Calculated properties

crystal & system & theory & remark & energy barrier measured from the isolated adsorbed reactants [eV] \\
\hline
reaction Ir(MeCp)(cod)* + O* → Ir(MeCp)* + cyclo[CH(O)CH2CH2CHCHCH2CH2CH]* on Ir(111) precovered with 7.4 O per nm² & 1.61 nm² cell, cod: 1,5-cyclooctadiene & rev-vdW-DF2 & this method missed its lab check on clean surfaces' barriers; includes a transfer of charge that depends on the cell, and is probably overstated; DFT didn't follow the whole path & 2.48 \\